Simulation summary

At the DFT-r2SCAN level, HgCu2SiSeS3 (No. 8) shows a specific heat at constant volume at 298 K of 0.339 J g⁻¹ K⁻¹.
At the r2SCAN+rVV10 level, BiMg2CaAs (No. 156) shows a specific heat at constant volume at 298 K of 0.315 J g⁻¹ K⁻¹.